First-principles data

AlAuSe2 (Pccm) | r²SCAN+rVV10+SOC | electron band mass: 0.41 m₀
Ag2Cs3Cl2Br3 (I4/mmm) | hybrid DFT (HSE06) | electron band mass: 0.39 m₀